DFT (r2SCAN) predicts that the (001) surface of Sc-Ir-Ga compound ScIrGa2 in No. 11 (9.6 Å film) has a density of states within about 0.2 eV of the Fermi level of 0.392 states/eV per atom.

DFT-LDA gives the (11-20) surface of 2H delafossite CuO2Y (8.8 Å film) a theoretical smallest direct gap of 1.957 eV.

hybrid DFT (HSE06) gives the manganese platinum telluride MnPtTe4 in No. 10 a theoretical band gap of 0.00 eV.

hybrid DFT (HSE06) gives the (110) surface of In-Sn compound InSn in No. 141 (3.4 Å film) (remark: doubtful) a density of states within about 0.2 eV of the Fermi level of 0.553 states/eV per atom.

DFT (r2SCAN) predicts that an indium substitutional on cadmium (InCd) (site 1 of 3) in magnesium cadmium mercury telluride MgCd3Hg2Te6 in No. 156 (1 in 9) has a lattice constant a of 4.661 Å, a lattice constant c of 22.62 Å, a mean distance from the doped site to its 4 nearest neighbours of 2.897 Å and a change in volume per atom of 0.983 %.

vdW-DF2 predicts that the (10-10) surface of KCoCl3 in P63/mmc (11.8 Å film) has a density of states within about 0.2 eV of the Fermi level of 0.832 states/eV per atom, a spin polarisation near the Fermi level of -99.16 % and a largest spin moment on one atom of 2.479 μB.

hybrid DFT (HSE06) predicts that the (11-20) surface of InAlTe2 in R3m (6.1 Å film) has a theoretical band gap of 0.97 eV.

PBEsol+SOC predicts that a gadolinium substitutional on calcium (GdCa) in scheelite-type calcium molybdate in No. 88 (1 in 4) (remark: doubtful) has a largest spin moment on one atom of 6.702 μB and a largest orbital moment on one atom, in size of 0.122 μB.

DD-RSH-CAM gives a selenium substitutional on tellurium (SeTe) in rubidium zinc telluride Rb2ZnTe2 in No. 72 (1 in 12) a theoretical widest gap near the Fermi level of 3.580 eV and a theoretical gap between filled and empty levels of 3.580 eV.

DFT (r2SCAN) gives the titanium mercury bromide Ti2HgBr4 in No. 12 a theoretical smallest direct gap of 0.395 eV.

DFT (r2SCAN) predicts that a neutral vacant platinum site (VPt) (site 3 of 3) in Pt-In compound Pt5In in No. 12 (36-atom cell) has a density of states within about 0.4 eV of the Fermi level of 0.814 states/eV per atom.

TM predicts that the (010) surface of InAlSe2 in P-1 (10.1 Å film) has an ionization energy of 5.06 eV.

optB88-vdW predicts that a neutral Te-on-Se antisite (site 2 of 2) in Pb7S2Se3Te2 in P-1 (28-atom cell, from the pure elements) (remark: doubtful: it includes the strain energy of another functional's geometry) has a defect formation energy of 0.64 eV.

DFT (PBEsol) predicts that the (110) surface of Y-Sc-Ni compound YSc2Ni3 in No. 123 (6.8 Å film) has a surface energy of 1.38 J/m2.

HSE03+SOC gives the (10-10) surface of Ca-Pd compound Ca2Pd in No. 189 (6.8 Å film) (remark: doubtful: the gap is so narrow that the bands may be crossed or inverted) a theoretical band gap of 0.03 eV.

PBEsol+DMFT predicts that the (010) surface of Mn-Pt-Zn compound MnPt2Zn8 in No. 71 (10.5 Å film) (remark: not the ground state) has a largest lasting moment of a d shell in the paramagnet of 3.448 μB and a largest instantaneous moment of a d shell of 3.574 μB.